DFT results

crystal	symmetry	method	formation energy [eV per atom]
LiRh4Al8	I4/mmm	PBE	-0.68